Calculated properties

the reaction Mo((CH3)3CN)2(N(CH3)2)* → Mo((CH3)3CN)(N(CH3)2)* + (CH3)3CN* on Si-terminated Mo3Si(110) by harmonic transition-state theory on r2SCAN+rVV10//rev-vdW-DF2 (remark: the same calculation in rev-vdW-DF2 missed its lab check on barriers) => lg(k<sub>fwd</sub>/s⁻¹) at 200 °C 2.6, lg(k<sub>fwd</sub>/s⁻¹) at 300 °C 4.3, lg(k<sub>fwd</sub>/s⁻¹) at 400 °C 5.5, log10 of the reverse reaction rate per site in s⁻¹ at unit coverages and 300 °C -0.8
ZrNi2Al5 [I4/mmm], (101) top surface, current along [010], single crystal with fully diffuse surfaces by r2SCAN + a Boltzmann size-effect model (remark: not checked against measurements; its bulk resistivity comes from a calculation that missed its lab check) => resistivity at 295 K for a film thickness of 5 nm 23.2 uOhm cm, resistivity at 295 K for a film thickness of 10 nm 17.3 uOhm cm, resistivity at 295 K for a film thickness of 20 nm 14.0 uOhm cm